* SrB2Se6 [Cmc21]: r²SCAN with spin–orbit coupling valence spin splitting 46 meV, conduction spin splitting 0.00 meV
* monoclinic Ba6 Br2 I1 Sb3 [C2/m, no. 12]: r²SCAN+rVV10 electrons per atom (filled shells, Ba 5p) 6.0, band centre from the valence band top (filled shells, Ba 5p) -13.28 eV, electrons per atom (filled shells, Sb 5s) 1.8, band centre from the valence band top (filled shells, Sb 5s) -7.27 eV, electrons per atom (filled shells, Sb 5p) 5.0, band centre from the valence band top (filled shells, Sb 5p) -0.45 eV